crystal & system & functional & remark & core-level Hf 4f7/2 binding energy (from the vacuum level of the adsorbate-free surface, calibrated to one measured line) [eV] \\
\hline
a-HfO$_2$ functionalized with OH at 6.7 groups/nm² & surface Hf atom (bonded to 6 O, and to F of the adsorbate; 3.1 Å below the adsorbate-free surface's top heavy atom) beside intact adsorbed WF6, adsorbed at a surface density of 0.84 × 10¹⁴ per cm² & HSE06 ΔSCF on r2SCAN+rVV10 geometries & its lab check passed, but had no case like this; one small patch, and a learned potential made the glass; partly dissociated, with a bond stretched by over 18%; its calibration, in a metal, may not carry over; a bond of the surface opens; less sure for a transition metal in a compound & 21.28 \\